Bi2GeO5 [Cmc21], +1.5% biaxial strain in the (001) plane | r²SCAN | largest Ge–ligand distance in the first coordination shell: 1.802 Å | ε_zz (z normal to the (001) plane): -0.640 %